1. TaCrFe2Ir12 [Pmm2]: DFT-PBEsol (remark: not the ground state) volume 13.8 Å³ per atom
2. Tl2CdGeSe4 [I-42m, tetragonal]: rMS-RPBEl volume 29.4 Å³ per atom
3. Na2CN2 [C2/m, monoclinic]: PET-MAD-S 1.6 (machine-learned potential) volume 12.8 Å³ per atom
4. Cu2In2Se3S [C2, monoclinic]: DFT-HSE06 volume 24.0 Å³ per atom
5. FeCo3Ni12 [Amm2, orthorhombic]: DFT-PBEsol volume 10.5 Å³ per atom
6. MgRh4Se8 [F-43m, cubic]: PET-MAD-S 1.6 (machine-learned potential) volume 22.5 Å³ per atom
7. Ga8SiGe3O4 [C2]: DFT-PBEsol volume 16.9 Å³ per atom
8. SrPt2SnAs [P21/m, monoclinic]: DFT-PBEsol volume 21.0 Å³ per atom